Simulation summary

Within DFT (PBEsol), LaNbO₄ [No. 115] (constrained to the YNbO₄ lattice) is found to have an effective mass of electrons of 0.75 m_0.

β-Ge3N4 [P63/m] was studied in DFT (PBE), where its volume equals 13 Å3/atom.

Within r2SCAN meta-GGA, MgMnFeO₄ [No. 31] is found to have a magnetic moment of 0.0 μB/atom.

Within r2SCAN+D3(BJ)-ATM, Li₂H₆SeSO₁₀ [No. 1] (under biaxial strain of +1.6% in the (010) plane) (remark: doubtful: this method may have relaxed the cell to another structure than the given one) is found to have an effective mass of electrons of 0.83 m_0.